crystal & symmetry & method & result \\
\hline
Pt2SiSnZr2 & R3m & PET-OMat-S (machine-learned potential) & arithmetic mean of the Voigt and Reuss shear moduli 64.05 GPa; Hill-averaged Young's modulus 167.2 GPa; stiffness matrix element C11 231.0 GPa; stiffness matrix element C12 101.4 GPa; stiffness matrix element C13 95.44 GPa; stiffness matrix element C33 238.1 GPa \\
Ga6NP5 & Pmm2 & DFT-PBEsol & arithmetic mean of the Voigt and Reuss shear moduli 56.15 GPa; Hill-averaged Young's modulus 140.1 GPa; Poisson's ratio from the Hill-averaged bulk and shear moduli 0.248; empirically predicted hardness H_V 8.478 GPa; longitudinal acoustic velocity (polycrystalline average) 6.164 km s⁻¹; isotropic aggregate V_S 3.569 km s⁻¹ \\
Au2CoSc3 & P4/mmm & SevenNet-0 (machine-learned potential) & arithmetic mean of the Voigt and Reuss shear moduli 18.13 GPa; Hill-averaged Young's modulus 51.45 GPa; stiffness matrix element C11 124.8 GPa; stiffness matrix element C12 87.99 GPa; stiffness matrix element C13 100.1 GPa; stiffness matrix element C33 125.2 GPa \\
CdHg2Te4Zn & P-4m2 & Stillinger-Weber (force field) & arithmetic mean of the Voigt and Reuss shear moduli 16.76 GPa; Hill-averaged Young's modulus 44.72 GPa; stiffness matrix element C11 72.29 GPa; stiffness matrix element C12 28.29 GPa; stiffness matrix element C13 35.34 GPa; stiffness matrix element C33 61.37 GPa \\
Ga5YZn & P4/mmm & SevenNet-0 (machine-learned potential) & arithmetic mean of the Voigt and Reuss shear moduli 9.33 GPa; Hill-averaged Young's modulus 26.47 GPa; stiffness matrix element C11 67.56 GPa; stiffness matrix element C12 49.57 GPa; stiffness matrix element C13 46.75 GPa; stiffness matrix element C33 66.55 GPa \\
BrCl3Li3Na & Pm-3m & MACE-MPA-0+D3(BJ) (machine-learned potential) & arithmetic mean of the Voigt and Reuss shear moduli 23.17 GPa; Hill-averaged Young's modulus 57.47 GPa; stiffness matrix element C11 70.58 GPa; stiffness matrix element C12 19.97 GPa; stiffness matrix element C44 21.85 GPa; maximum zone-centre vibrational frequency of the computational cell 276.6 cm-1 \\
CGe2Si2Sn & P1 & PET-OMAD-S (machine-learned potential) & arithmetic mean of the Voigt and Reuss shear moduli 49.48 GPa; Hill-averaged Young's modulus 125.1 GPa; maximum zone-centre vibrational frequency of the computational cell 758.1 cm-1; energy relative to the composition-weighted average of Ge3Si2C and Sn3Si2C in their Imm2 forms -3.711 meV atom⁻¹; Poisson's ratio from the Hill-averaged bulk and shear moduli 0.264; longitudinal acoustic velocity (polycrystalline average) 5.640 km s⁻¹ \\
Ti6PdSn & Pm-3 & PET-MAD-S 1.6 (machine-learned potential) & arithmetic mean of the Voigt and Reuss shear moduli 50.47 GPa; Hill-averaged Young's modulus 132.4 GPa; stiffness matrix element C11 198.4 GPa; stiffness matrix element C12 76.42 GPa; stiffness matrix element C44 44.46 GPa; Poisson's ratio from the Hill-averaged bulk and shear moduli 0.311 \\
half-Heusler NiSbSc & - & PET-OMAD-S (machine-learned potential) & arithmetic mean of the Voigt and Reuss shear moduli 62.90 GPa; Hill-averaged Young's modulus 158.1 GPa; stiffness matrix element C11 197.0 GPa; stiffness matrix element C12 63.80 GPa; stiffness matrix element C44 60.54 GPa; maximum zone-centre vibrational frequency of the computational cell 254.6 cm-1 \\
H6LiNa2Rh & Fm-3m & PET-OMAD-S (machine-learned potential) & arithmetic mean of the Voigt and Reuss shear moduli 32.95 GPa; Hill-averaged Young's modulus 77.81 GPa; stiffness matrix element C11 78.54 GPa; stiffness matrix element C12 21.70 GPa; stiffness matrix element C44 36.37 GPa; Poisson's ratio from the Hill-averaged bulk and shear moduli 0.181 \\
Mg5ZnS2Te4 & P3m1 & PET-OMAD-S (machine-learned potential) & arithmetic mean of the Voigt and Reuss shear moduli 14.31 GPa; Hill-averaged Young's modulus 38.52 GPa; stiffness matrix element C11 64.95 GPa; stiffness matrix element C12 31.65 GPa; stiffness matrix element C13 27.13 GPa; stiffness matrix element C33 73.60 GPa \\
Br2Cl4Cs2Hf & I4/mmm & PET-OMAD-S (machine-learned potential) & arithmetic mean of the Voigt and Reuss shear moduli 5.79 GPa; Hill-averaged Young's modulus 14.78 GPa; Poisson's ratio from the Hill-averaged bulk and shear moduli 0.276; longitudinal acoustic velocity (polycrystalline average) 2.089 km s⁻¹; isotropic aggregate V_S 1.162 km s⁻¹; elastic Debye temperature θ_D 121.2 K \\
Hg2MgS3 & Cc & PET-OMat-S (machine-learned potential) & arithmetic mean of the Voigt and Reuss shear moduli 17.60 GPa; Hill-averaged Young's modulus 47.34 GPa; Poisson's ratio from the Hill-averaged bulk and shear moduli 0.345; longitudinal acoustic velocity (polycrystalline average) 3.630 km s⁻¹; isotropic aggregate V_S 1.765 km s⁻¹; elastic Debye temperature θ_D 200.4 K \\
CdHg5S4Se2 & P1 & PET-OMat-S+D3(BJ) (machine-learned potential) & arithmetic mean of the Voigt and Reuss shear moduli 15.22 GPa; Hill-averaged Young's modulus 38.83 GPa; maximum zone-centre vibrational frequency of the computational cell 334.2 cm-1; energy relative to the composition-weighted average of Hg3S2Se and Cd3S2Se in their C2 forms 2.816 meV atom⁻¹; Poisson's ratio from the Hill-averaged bulk and shear moduli 0.276; longitudinal acoustic velocity (polycrystalline average) 2.480 km s⁻¹ \\
AlCu2Ru & F-43m & SevenNet-0 (machine-learned potential) & arithmetic mean of the Voigt and Reuss shear moduli 32.79 GPa; Hill-averaged Young's modulus 92.33 GPa; stiffness matrix element C11 185.4 GPa; stiffness matrix element C12 157.7 GPa; stiffness matrix element C44 57.69 GPa; Poisson's ratio from the Hill-averaged bulk and shear moduli 0.408 \\
MnNi5 & Cmmm & MEAM (force field) & arithmetic mean of the Voigt and Reuss shear moduli 78.49 GPa; Hill-averaged Young's modulus 205.7 GPa; Poisson's ratio from the Hill-averaged bulk and shear moduli 0.310; longitudinal acoustic velocity (polycrystalline average) 5.752 km s⁻¹; isotropic aggregate V_S 3.015 km s⁻¹; elastic Debye temperature θ_D 449.2 K \\
MgPt2ScY & I-4m2 & PET-OMat-S (machine-learned potential) & arithmetic mean of the Voigt and Reuss shear moduli 13.44 GPa; Hill-averaged Young's modulus 38.51 GPa; stiffness matrix element C11 107.4 GPa; stiffness matrix element C12 84.25 GPa; stiffness matrix element C13 80.82 GPa; stiffness matrix element C33 168.8 GPa \\
Cd2Hg2MgSe5 & R3m & PET-OMat-S (machine-learned potential) & arithmetic mean of the Voigt and Reuss shear moduli 14.79 GPa; Hill-averaged Young's modulus 39.83 GPa; stiffness matrix element C11 68.00 GPa; stiffness matrix element C12 33.38 GPa; stiffness matrix element C13 28.73 GPa; stiffness matrix element C33 70.82 GPa \\
Hf2S5SeZr & Cm & PET-MAD-S 1.6 (machine-learned potential) & arithmetic mean of the Voigt and Reuss shear moduli 33.63 GPa; Hill-averaged Young's modulus 82.97 GPa; maximum zone-centre vibrational frequency of the computational cell 404.3 cm-1; energy relative to the composition-weighted average of Hf2ZrS6 and Hf2ZrSe6 in their Cm forms -1.448 meV atom⁻¹; Poisson's ratio from the Hill-averaged bulk and shear moduli 0.234; longitudinal acoustic velocity (polycrystalline average) 4.208 km s⁻¹ \\
CuNi2Ru & P-6m2 & MACE-MPA-0 (machine-learned potential) & arithmetic mean of the Voigt and Reuss shear moduli 81.31 GPa; Hill-averaged Young's modulus 212.7 GPa; stiffness matrix element C11 303.6 GPa; stiffness matrix element C12 144.2 GPa; stiffness matrix element C13 106.2 GPa; stiffness matrix element C33 341.2 GPa \\
Mg2S7Zn5 & R3m & PET-OMat-S (machine-learned potential) & arithmetic mean of the Voigt and Reuss shear moduli 28.48 GPa; Hill-averaged Young's modulus 74.51 GPa; stiffness matrix element C11 105.4 GPa; stiffness matrix element C12 47.65 GPa; stiffness matrix element C13 38.06 GPa; stiffness matrix element C33 124.1 GPa \\
RbCdYBr6 & P312 & PET-OMAD-S (machine-learned potential) & arithmetic mean of the Voigt and Reuss shear moduli 4.02 GPa; Hill-averaged Young's modulus 10.74 GPa; stiffness matrix element C11 25.24 GPa; stiffness matrix element C12 12.79 GPa; stiffness matrix element C13 9.90 GPa; stiffness matrix element C33 8.38 GPa \\
Ni5Pd & R32 & EAM (force field) & arithmetic mean of the Voigt and Reuss shear moduli 62.04 GPa; Hill-averaged Young's modulus 164.4 GPa; stiffness matrix element C11 267.1 GPa; stiffness matrix element C12 137.6 GPa; stiffness matrix element C13 85.82 GPa; stiffness matrix element C33 260.5 GPa \\
AsBi2Ga5P2 & C2 & DFT-PBEsol & arithmetic mean of the Voigt and Reuss shear moduli 35.32 GPa; Hill-averaged Young's modulus 88.52 GPa; Poisson's ratio from the Hill-averaged bulk and shear moduli 0.253; longitudinal acoustic velocity (polycrystalline average) 4.187 km s⁻¹; isotropic aggregate V_S 2.408 km s⁻¹; elastic Debye temperature θ_D 273.6 K \\